DFT results

crystal & space group & case & theory & calculated energy band gap [eV] & measured \\
\hline
GaAlAs2 & P3m1 & - & GW (G0W0@r2SCAN) & 2.0 & - \\
K$_{2}$Ag$_{2}$Cl & P4/mmm & - & vdW-DF3-opt2 & 0.0 & - \\
ReTe$_{2}$ (rhenium ditelluride) & P$\bar{1}$ & - & rev-vdW-DF2 & 0.4 & - \\
BaSnO$_{2}$ & C2/c & - & HSE06 & 2.7 & - \\
KCuS & Cmcm & - & HSE06 & 3.0 & - \\
ilmenite lithium niobate & - & - & an optimally tuned hybrid with spin-orbit coupling & 6.1 & LiNbO3 (R3c): optical gap 3.79 eV \\
Sr2BiTaO6 & P21/c & start: r²SCAN & GW (G0W0@r2SCAN) & 3.9 & - \\
Ba2P2Se6 & P21/c & - & HSE06 & 3.1 & - \\